BeAl2SiN4 [I-4]
functional: DD-RSH-CAM
calculated band gap: 5.66 eV

Sn4TeSe7 [R3m]
functional: HSE06
calculated smallest direct gap: 0.62 eV

tetragonal La₂ZnO₂ [I4/mmm, tetragonal]
functional: r²SCAN
compression modulus: 57 GPa

CdZn2Ge3As2P4 [Fdd2], (011) surface
functional: r²SCAN
remark: may be polar
γ_surf: 0.81 J/m²

cryptohalite ((NH4)2SiF6) [Fm-3m]
functional: rev-vdW-DF2
calculated smallest direct gap: 6.61 eV

tetragonal CdAs₂ [I4₁22, tetragonal], temperature: 300, grain: 50
functional: Boltzmann equation in PET-MAD, on a structure that the potential relaxed and DFT didn't
relative coherence contribution to the lattice thermal conductivity at 300 K (BTE, machine-learned potential): 2.53 %
MLIP-BTE ratio of four-phonon to total scattering for heat-conducting modes at T = 300 K: 10.2 %
Λ_50 at 300 K (phonon BTE, MLIP): 46.6 nm
κ_L along a at 300 K (MLIP, BTE): 2.59 W/(m K)
lattice thermal conductivity κ_b at 300 K from BTE calculations with an ML potential: 2.59 W/(m K)
κ_ph ∥ c (300 K, BTE, ML potential): 4.56 W/(m K)

Bi2Ti2O7 [P32], gap: own, wavelength: 589, thickness: 500
functional: r²SCAN
calculated absorption onset offset E_onset − E_g: 0.00 eV
n at 589 nm: 2.56
double refraction for 589 nm light: 0.002

tetragonal VFeCo₄Ga₂ [I4₁/amd, tetragonal]
functional: r²SCAN
total magnetic moment per atom: 0.88 μ_B/atom